Q: What does HSEsol give for Y6MoO12 [R-3]?
A: The theoretical band gap is 3.6 eV.

Q: What does HSE03 give for YPd₂Al [P6₃/mmc] (+2.25% shear strain between [11-20] and [1-100])?
A: The theoretical band gap is 0.0 eV.

Q: What does HSE12s+SOC give for MgPtPdSn [Pmmm]?
A: The theoretical band gap is 0.0 eV.

Q: What does r2SCAN give for Fe₃GaSi₂ [P6/mmm]?
A: The theoretical band gap is 0.0 eV.